Compound, Space group, Method, Bulk modulus B0 [GPa]
NiPt(CN)6, Fm-3m, r²SCAN, 63
CoNi2, Immm, r²SCAN, 223
C26H22Bi2Br6S4, P-1, r²SCAN+rVV10, 12
Ca2SnBi6, C2/m, r²SCAN+rVV10, 37
MnRh2O4, Fd-3m, r²SCAN+U, 189
ZrNiCu, Cmcm, r²SCAN, 157
C14H10N2NiO4S4, P-1, r²SCAN+rVV10, 24
PdSiSeS2, C2/m, r²SCAN+rVV10, 28